First-principles data

an SnS-type monolayer of GeS, at +4% strain along the zigzag axis with the other axis held, in a form with the polar displacement turned along the zigzag axis, on the polar form's lattice | GGA-PBEsol (remark: not checked against measurements) | relative energy E_rel with the polar configuration as reference 58.32 meV per 4-atom cell
2D GeSe (monolayer, SnS prototype), at +2% strain along the armchair axis with the other axis held, in a form with no polar shift, on the polar form's lattice | r2SCAN+rVV10 (remark: not checked against measurements; the gap closes away from the polar form, so it's sensitive to the k-mesh) | relative energy E_rel with the polar configuration as reference 666.31 meV per 4-atom cell
1L-SnS (SnS-type), at +4% biaxial strain, in a form with the cell's two metals shifted opposite ways, on the polar form's lattice | GGA-PBEsol (remark: not checked against measurements) | relative energy E_rel with the polar configuration as reference 39.92 meV per 4-atom cell
an SnS-type monolayer of SnSe, at +2% strain along the armchair axis with the other axis held, in a form with no polar shift, on the polar form's lattice | LDA (remark: not checked against measurements) | relative energy E_rel with the polar configuration as reference 3.13 meV per 4-atom cell